Crystal	Case	Functional	Remark	Result
O vacancy with 2 added F atoms near the amorphous Al$_2$O$_3$/amorphous InGaZn$_4$O$_7$ interface	0.2 Å into the amorphous Al2O3 from interface 1	DFT-HSE06	one site in one model; a metastable level; the glass itself may hold the carrier; this method missed its lab check	defect level (+2/+1) above E$_V$ of a-InGaZn$_4$O$_7$ 0.70 eV; defect level (+1/0) above E$_V$ of a-InGaZn$_4$O$_7$ 0.65 eV
near-interface oxygen vacancy in a-HfO$_2$/a-InGaZn$_4$O$_7$	0.6 Å into the amorphous InGaZn4O7 from interface 1, at a site bonded to 1 Ga + 1 Hf + 1 Zn	DFT-r2SCAN	one site in one model; one charge is only metastable; a nearby site is lower; a lower state of another sort isn't counted; includes a wider rearrangement of the stack; not converged with the cell's size; a lower structure may be missing; the same calculation in HSE06 missed its lab check	defect level (+2/+1) above E$_V$ of a-InGaZn$_4$O$_7$ 2.33 eV